{"formula": "Ag4Zn2InGa", "sg": "Cmmm", "case": "+1.5% uniaxial strain along [001]", "xc": "PET-MAD-S 1.6 (machine-learned potential)", "remark": "without LO-TO splitting", "highest phonon wavenumber at q = 0 (without LO–TO splitting) [cm-1]": 168}
{"formula": "PdGeS4", "sg": "P2/m, No. 10", "case": "at 8 GPa", "xc": "LDA", "remark": "without LO-TO splitting", "highest phonon wavenumber at q = 0 (without LO–TO splitting) [cm-1]": 367}